Calculated properties

compound & case & theory & remark & result \\
\hline
the reaction (CH3)2NNH2* → CH3N(CH2)NH2* + H* on Ir(111) precovered with 1.9 hfac per nm² & 1.61 nm² cell, hfac: hexafluoroacetylacetonate & RPBE//rev-vdW-DF2 & - & reaction barrier measured from the adsorbed reactant 0.88 eV \\
atomic N adsorbed on GaN(10-10), with one F on each top Ga and one H on each top N & coverage of 1.01 × 10¹⁴ cm⁻² & RPBE-D3//r²SCAN+rVV10 & not checked against measurements; at best metastable, as a reacted form is lower in r2SCAN+rVV10; a bond of the surface opens & E$_{ads}$ (negative for stable adsorption) -1.08 eV; adsorption energy relative to ½ N$_2$ 3.97 eV \\
ferroelectric orthorhombic hafnium dioxide & F-Ti pair ($\mathrm{F_{O}}$–$\mathrm{Ti_{Hf}}$), defect charge 0, S = 1/2, O position (3 × Hf, d$_{avg}$ = 2.10 Å), ~C1 point symmetry & DD-PBE0 on HSE06 geometries & the electron may be partly the host's own & spin population summed over all F atoms 0.01 electrons; spin population summed over all Hf atoms 0.01 electrons; spin population summed over all O atoms 0.06 electrons; spin population summed over all Ti atoms 0.91 electrons \\
otherwise H-covered C(001)-2×1 (diamond) & reaction SiH3* → SiH2* + H* (decomposition of an adsorbed fragment; the group's H moves to a surface C atom that is bonded to its site) at the two atoms of one dimer (C-SiH3 and bare C), surface cell area 1.01 nm² & transition-state theory on ωB97M-V//r²SCAN+rVV10 with a CCSD(T) cluster correction & r2SCAN+rVV10 missed its lab check on barriers & log10[k(700 °C)/s⁻¹] 7.5; log10[k(900 °C)/s⁻¹] 8.4; log10[k(1100 °C)/s⁻¹] 9.1 \\
β-phase Si$_3$N$_4$(0001) at coverages of 6.0 NH$_2$ nm⁻² and 6.0 NH nm⁻² & reaction N-H* + N-Ga(NH2)2* → (N)2Ga(NH2)* + NH3 (condensation; following N-H* + GaMe3 → N-GaMe2* + CH4 and then N-GaMe2* + NH3 → N-GaMe(NH2)* + CH4 and then N-GaMe(NH2)* + NH3 → N-Ga(NH2)2* + CH4; the grafted Ga is bonded to one N and one NH2 of the surface), 1.50 nm² surface cell & r²SCAN+rVV10 & - & reaction-induced change in the cell's outward surface dipole, with any gaseous byproduct removed, relative to the surface before the step -0.05 e Å \\
N on C's site with added H near the interface of nitrided SiO2 on the polar faces of 4H-SiC & depth 3.8 Å into 4H-SiC measured from interface 1, the (0001) Si face of 4H-SiC facing nitrided SiO$_2$ & r²SCAN & one site in one model; its depth differs with its charge; not checked against measurements & binding energy (bound if positive) versus interstitial H at a depth of 4.9 Å in 4H-SiC, Fermi energy at the VBM of 4H-SiC -0.29 eV \\
amorphous Ga-Zn oxide (Ga:Zn = 1:1) & O atom (of a hydroxyl; neighbours Zn at 1.91 Å (which has 4 O), Zn at 1.99 Å (4 O), Ga at 2.35 Å (5 O); H at 0.993 Å; 0.99 Å from the defect) at interstitial H (charge +1; as a hydroxyl; nearest metals Zn at 2.2 Å, Zn at 2.5 Å, Ga at 2.7 Å, Zn at 2.7 Å and Ga at 2.8 Å), 1 eV broadening, energy scale calibrated to ZnO's measured peak & r²SCAN with half a core hole & such values missed their lab check; a learned potential made the glass; includes a lasting rearrangement of the glass & O K-edge onset energy (σ = 0.25 Mb) 533.49 eV; centre of gravity of the oxygen K-edge X-ray absorption spectrum over 528–548 eV 540.36 eV; position of the only O K-edge absorption peak 541.3 eV \\
O interstitial near the amorphous HfO$_2$/amorphous InGaZnO$_4$ interface & 1.1 Å into the amorphous HfO2 from interface 2, bonded to 1 Hf + 1 O + 1 Zn at charge +2, bonded to 3 Hf at charge -2 & HISS & one site in one model; the same calculation in HSE06 missed its lab check & effective correlation energy U for defect charge q = -1 -1.10 eV \\
elementary step Al(CH$_3$)$_3$* → Al(CH$_3$)$_2$* + CH$_3$* on IrAl(110) (Al/Ir termination) precovered with 7.8 CH$_3$ per nm² & 1.02 nm² surface supercell & r²SCAN+rVV10//rev-vdW-DF2 & the same calculation in rev-vdW-DF2 missed its lab check on clean surfaces' barriers; the surface itself rearranges; the layer rearranges into a higher form than its reference, and a lower one may exist; the clean surface was searched harder than the layer; getting through the layer probably has a higher barrier; no saddle was found on the path; it binds differently on the clean surface; the clean surface's value is doubtful & peak energy shift ΔE$_{peak}$ vs. the clean surface (proposed path, gas-referenced energies) 3.02 eV \\
bare Al(111) & ordered monolayer of the phosphonic acid C12H27O3P (R-PO(OH)2 → RPO3* + H2, R = dodecyl) & optB88-vdW on rev-vdW-DF2 geometries & not checked against measurements; a thicker slab binds a little more weakly; a small difference, which magnifies errors; at one density or more, the molecules pull a cation off the surface, and may etch it & incremental reaction energy per added molecule (4.15 → 4.84 nm⁻², negative if exothermic) -11.3 eV \\
gallium zinc oxide (amorphous, 1 Ga per 2 Zn) & O atom (bonded to 2 Ga and 1 Zn; 3.40 Å from the defect) at interstitial H (charge -1; as a hydroxyl; nearest metals Ga at 2.3 Å, Zn at 2.4 Å, Zn at 2.6 Å, Zn at 2.7 Å and Zn at 3.0 Å) & HSE06 on r²SCAN geometries & such values missed their lab check; a learned potential made the glass; metals trap two of the electrons, and in HSE06 such forms are almost never as stable as charge +1; includes a lasting rearrangement of the glass & ¹⁷O quadrupole coupling constant (C_Q) -4.39 MHz \\
SiHCl$_3$* → SiHCl$_2$* + Cl* elementary reaction on Si-terminated PtSi ((011) facet, axes b < a < c) with an Si precoverage of 15.8 per nm² & 1.58 nm² surface supercell & harmonic transition-state theory on r²SCAN+rVV10//rev-vdW-DF2 & the same calculation in rev-vdW-DF2 missed its lab check on clean surfaces' barriers; the search may have missed a lower arrangement of the layer; the saddle is mainly another motion than the bond's breaking & log10 k$_{fwd}$ (s⁻¹) at 200 °C 5.9; log10 k$_{fwd}$ (s⁻¹) at 300 °C 7.0; log10 k$_{fwd}$ (s⁻¹) at 400 °C 7.8; log10 of the reactive uptake coefficient per gas-surface collision at T = 300 °C -5.4 \\
a bilayer of MoSSe (S-Mo-Se from the bottom) on MoSSe (Se-Mo-S from the bottom) sliding from AbA BcB to AbA CaC stacking & under a vertical pressure of 4 GPa, sites lettered from the bottom, anions in capitals & HSE06-D3(BJ) on r²SCAN+rVV10 geometries & not checked against measurements & change in the electrostatic potential discontinuity, top-side minus bottom-side vacuum 227.9 mV; magnitude of ΔP_2D/2 on switching (out-of-plane dipole per unit area) 1.009 pC/m \\
O dangling bond (backed by one Hf) with added H near the interface of amorphous HfO2 on monolayer MoS2 & 2.0 Å deep in a-HfO$_2$, measured from interface 1 & HISS & one site in one model; a lower structure may be missing; not checked against measurements & energy gain on capture of a free H atom (positive if bound) without change of the charge state 0 5.33 eV; E$_b$ relative to an isolated H atom (positive if bound), E$_F$ at the valence-band maximum of monolayer MoS$_2$ 4.30 eV; E$_b$ (>0 bound, free H atom reference) at midgap E$_F$ in ML MoS$_2$ 5.26 eV; binding energy (positive if bound) relative to a free H atom, Fermi level at the CBM of monolayer MoS$_2$ 4.19 eV \\
Si(100)-2×1 slab with the dangling bond of every dimer atom saturated by one H & reaction Si-H* + PCl3 → Si-PCl2* + HCl (ligand exchange on a hydrogen-ended surface), 1.18 nm² surface cell & HSE06-D3(BJ)//r²SCAN+rVV10 with a CCSD(T) cluster correction & not checked against measurements & adsorption energy E$_{ads}$ of the reactant (negative = exothermic) -0.39 eV; final-state energy with the by-product desorbed, referenced to the isolated reactants -0.33 eV; ΔE (separated reactants → adsorbed products, before desorption) -0.47 eV; energy cost of releasing the product molecule from the surface into the gas phase 0.15 eV \\
m-phase HfO$_2$(001) on an amorphous SiO$_2$ layer & O atom (bonded to 2 Si at 1.61 to 1.63 Å with an angle of 149°; 3.4 Å from the defect's centre; 1.4 Å into the amorphous SiO2 from the interface) at an O vacancy (charge 0; 4.6 Å into the amorphous SiO2 from the interface) in a stack & HSE06 & one small model of the interface & IAO atomic charge of oxygen in the electronic ground state -0.93 e \\